[LAK on r2SCAN geometries] InGaZnO₄ quenched into the amorphous state at 3 K ps⁻¹, In atom (neighbours O at 2.10, 2.12, 2.14, 2.16, 2.20 and 2.49 Å; nearest metal Ga at 3.34 Å; 2.63 Å from the defect) at interstitial H (charge +1; as a hydroxyl; nearest metals Zn at 2.4 Å, Zn at 2.5 Å, In at 2.6 Å, In at 2.8 Å and Ga at 3.3 Å) (remark: such values missed their lab check, which had only other elements; a learned potential made the glass): quadrupole coupling C_Q of ¹¹⁵In = 257 MHz, field-gradient asymmetry η = 0.41